DFT results

## Co2Ni2GeSi (P4mm)
PBEsol+SOC results
density of states within about 0.2 eV of the Fermi level: 1.173 states/eV per atom
largest spin moment on one atom: 0.358 μB
largest orbital moment on one atom, in size: 0.043 μB